Relaxed structures from a DFT study of the reaction Si2Cl6(g) → Si2Cl5* + Cl* (dissociative adsorption) at two bonded surface atoms (bare Ge and bare Ge) on otherwise H-covered Ge(110)

They can include metastable forms and reference structures, such as a clean host or a free molecule. Learned potentials proposed many of the starting structures, and made any amorphous part.

A slab (Cl6Ge60H22Si2), relaxed in r2SCAN+rVV10 with the first 24 atoms held:
90
Lattice="12.0007 0 0 0 11.3144 0 0 0 30" pbc="T T F"
H 0 0.889 6
H 4 0.889 6
H 8.001 0.889 6
H 2 3.354 6
H 6 3.354 6
H 10.001 3.354 6
H 0 6.546 6
H 4 6.546 6
H 8.001 6.546 6
H 2 9.011 6
H 6 9.011 6
H 10.001 9.011 6
Ge 0 0 7.257
Ge 4 0 7.257
Ge 8.001 0 7.257
Ge 2 4.243 7.257
Ge 6 4.243 7.257
Ge 10.001 4.243 7.257
Ge 0 5.657 7.257
Ge 4 5.657 7.257
Ge 8.001 5.657 7.257
Ge 2 9.9 7.257
Ge 6 9.9 7.257
Ge 10.001 9.9 7.257
Ge 3.997 1.414 9.236
Ge 8 1.409 9.239
Ge 11.998 1.416 9.239
Ge 1.998 2.827 9.243
Ge 5.999 2.822 9.229
Ge 9.998 2.826 9.238
Ge 0.001 7.067 9.236
Ge 4.002 7.084 9.228
Ge 8.005 7.074 9.239
Ge 1.994 8.485 9.232
Ge 6.005 8.486 9.237
Ge 10.009 8.489 9.241
Ge 0.007 0.025 11.249
Ge 6.001 4.236 11.219
Ge 10.006 4.236 11.231
Ge 3.993 5.643 11.205
Ge 0.002 5.655 11.227
Ge 8.004 5.651 11.225
Ge 1.989 9.902 11.22
Ge 5.988 9.891 11.237
Ge 10.01 9.898 11.242
Ge 3.99 11.311 11.224
Ge 8 11.299 11.226
Ge 1.997 4.23 11.251
Ge 3.992 1.405 13.219
Ge 8.032 1.403 13.209
Ge 6.011 2.784 13.182
Ge 10.01 2.841 13.238
Ge 11.992 7.032 13.239
Ge 3.967 7.08 13.22
Ge 7.994 7.064 13.219
Ge 1.963 8.483 13.205
Ge 5.998 8.471 13.237
Ge 10.007 8.469 13.229
Ge 0.031 1.45 13.257
Ge 2.053 2.901 13.316
Ge 3.76 5.27 14.837
Ge 5.947 4.244 15.147
Ge 9.988 4.282 15.203
Ge 0.061 5.578 15.196
Ge 7.958 5.633 15.184
Ge 2.005 9.906 15.178
Ge 6.014 9.919 15.197
Ge 10.006 9.911 15.191
Ge 0.009 11.298 15.211
Ge 4.006 11.29 15.194
Ge 8.012 11.302 15.184
Ge 1.9 3.944 15.657
H 3.994 0.878 16.441
H 8.007 0.886 16.436
H 5.894 3.338 16.393
H 9.959 3.361 16.441
H 7.912 6.52 16.443
H 11.949 6.541 16.4
H 2.01 8.97 16.4
H 9.99 9.02 16.449
H 0.008 0.849 16.485
H 6.048 9.032 16.454
Cl 4.236 6.956 17.666
Cl 0.066 8.597 18.712
Cl 3.747 9.998 18.936
Cl 1.076 5.477 19.296
Si 3.578 8.004 19.296
Si 1.355 7.435 19.768
Cl 4.741 7.494 20.883
Cl 1.026 7.72 21.755

A slab (Cl6Ge60H22Si2), relaxed in r2SCAN+rVV10 with the first 24 atoms held:
90
Lattice="12.0007 0 0 0 11.3144 0 0 0 30" pbc="T T F"
H 0 0.889 6
H 4 0.889 6
H 8.001 0.889 6
H 2 3.354 6
H 6 3.354 6
H 10.001 3.354 6
H 0 6.546 6
H 4 6.546 6
H 8.001 6.546 6
H 2 9.011 6
H 6 9.011 6
H 10.001 9.011 6
Ge 0 0 7.257
Ge 4 0 7.257
Ge 8.001 0 7.257
Ge 2 4.243 7.257
Ge 6 4.243 7.257
Ge 10.001 4.243 7.257
Ge 0 5.657 7.257
Ge 4 5.657 7.257
Ge 8.001 5.657 7.257
Ge 2 9.9 7.257
Ge 6 9.9 7.257
Ge 10.001 9.9 7.257
Ge 3.996 1.413 9.237
Ge 7.999 1.41 9.238
Ge 11.999 1.415 9.239
Ge 1.998 2.827 9.243
Ge 5.998 2.821 9.228
Ge 9.999 2.826 9.237
Ge 0.002 7.068 9.235
Ge 4.001 7.083 9.23
Ge 8.004 7.075 9.238
Ge 1.994 8.486 9.236
Ge 6.003 8.486 9.237
Ge 10.009 8.487 9.24
Ge 0.008 0.022 11.247
Ge 1.996 4.232 11.249
Ge 6.001 4.237 11.215
Ge 10.006 4.241 11.226
Ge 3.993 5.646 11.21
Ge 0.003 5.658 11.226
Ge 8.002 5.653 11.224
Ge 1.99 9.896 11.231
Ge 5.987 9.889 11.237
Ge 10.011 9.896 11.241
Ge 3.988 11.308 11.227
Ge 8.001 11.294 11.221
Ge 3.988 1.407 13.218
Ge 8.034 1.402 13.198
Ge 0.03 1.457 13.244
Ge 6.012 2.778 13.171
Ge 10.008 2.843 13.228
Ge 11.991 7.032 13.241
Ge 3.969 7.075 13.23
Ge 7.995 7.063 13.22
Ge 1.963 8.481 13.225
Ge 5.998 8.469 13.238
Ge 10.006 8.47 13.231
Ge 2.049 2.906 13.314
Ge 3.771 5.265 14.861
Ge 5.959 4.223 15.136
Ge 0.005 0 15.198
Ge 9.986 4.276 15.197
Ge 0.055 5.576 15.196
Ge 7.957 5.626 15.182
Ge 1.995 9.917 15.195
Ge 6.016 9.93 15.188
Ge 10.011 9.917 15.191
Ge 4.003 11.295 15.197
Ge 8.017 11.307 15.176
Ge 1.89 3.936 15.653
H 4.003 0.878 16.45
H 8.01 0.893 16.427
H 5.919 3.311 16.376
H 9.956 3.352 16.433
H 7.904 6.508 16.445
H 11.932 6.537 16.4
H 1.978 9.015 16.445
H 11.998 0.87 16.469
H 10.01 9.037 16.456
H 6.065 9.054 16.453
Cl 4.32 7.037 17.412
Cl 4.253 4.116 19.022
Cl 1.565 6.086 19.024
Si 3.592 6.033 19.05
Si 4.417 7.148 20.917
Cl 6.448 7.097 20.859
Cl 3.773 9.075 20.863
Cl 3.748 6.239 22.607

A slab (Cl6Ge60H22Si2), relaxed in r2SCAN+rVV10 with the first 24 atoms held:
90
Lattice="12.0007 0 0 0 11.3144 0 0 0 30" pbc="T T F"
H 0 0.889 6
H 4 0.889 6
H 8.001 0.889 6
H 2 3.354 6
H 6 3.354 6
H 10.001 3.354 6
H 0 6.546 6
H 4 6.546 6
H 8.001 6.546 6
H 2 9.011 6
H 6 9.011 6
H 10.001 9.011 6
Ge 0 0 7.257
Ge 4 0 7.257
Ge 8.001 0 7.257
Ge 2 4.243 7.257
Ge 6 4.243 7.257
Ge 10.001 4.243 7.257
Ge 0 5.657 7.257
Ge 4 5.657 7.257
Ge 8.001 5.657 7.257
Ge 2 9.9 7.257
Ge 6 9.9 7.257
Ge 10.001 9.9 7.257
Ge 4.007 1.415 9.236
Ge 7.992 1.411 9.241
Ge 11.996 1.415 9.235
Ge 1.998 2.816 9.228
Ge 6 2.834 9.238
Ge 9.995 2.827 9.238
Ge 0.001 7.078 9.23
Ge 4.003 7.075 9.238
Ge 8.003 7.074 9.238
Ge 2.004 8.487 9.235
Ge 6.003 8.486 9.239
Ge 10.001 8.491 9.24
Ge 0.01 0.011 11.234
Ge 4.011 0.002 11.228
Ge 7.991 0.004 11.245
Ge 6 4.245 11.23
Ge 9.996 4.248 11.225
Ge 2.007 4.257 11.205
Ge 4.004 5.667 11.241
Ge 7.997 5.666 11.233
Ge 11.998 5.664 11.221
Ge 2.009 9.907 11.222
Ge 5.993 9.877 11.247
Ge 10.001 9.916 11.227
Ge 0.002 1.433 13.229
Ge 4.038 1.417 13.219
Ge 7.994 1.43 13.234
Ge 2.033 2.82 13.223
Ge 10.006 2.839 13.22
Ge 6.01 2.869 13.245
Ge 7.994 7.065 13.239
Ge 11.988 7.117 13.184
Ge 5.969 8.448 13.249
Ge 2.006 8.493 13.211
Ge 9.972 8.506 13.219
Ge 3.945 7 13.295
Ge 2.232 4.627 14.841
Ge 5.939 4.328 15.199
Ge 10.041 4.274 15.184
Ge 8.012 5.625 15.205
Ge 0.054 5.66 15.153
Ge 1.996 9.921 15.183
Ge 5.992 9.903 15.207
Ge 9.996 9.928 15.195
Ge 0 11.308 15.192
Ge 4 11.301 15.192
Ge 7.989 11.301 15.198
Ge 4.098 5.964 15.627
H 0.007 0.895 16.443
H 3.989 0.898 16.436
H 6.041 3.377 16.414
H 10.081 3.386 16.442
H 8.043 6.546 16.443
H 0.107 6.572 16.394
H 1.987 9.022 16.432
H 10.008 9.027 16.444
H 7.98 0.874 16.458
H 5.995 9.03 16.476
Cl 2.315 4.647 18.841
Cl 3.188 7.866 19.012
Cl 5.535 5.492 19.082
Si 3.637 5.983 19.631
Si 3.469 5.9 21.95
Cl 1.582 6.426 22.497
Cl 3.868 4.013 22.593
Cl 4.805 7.198 22.766
